DFT results

A two-dimensional structure of ordered PdSe0.5S1.5 (Pc, No. 7) (1L) was studied in rVV10, where its electron affinity equals 4.79 eV.

Within r2SCAN, the (110) facet of nickel(II) molybdate (Cmcm, No. 63) (film 9.4 angstroms in thickness) is found to have an electron affinity of 4.14 eV.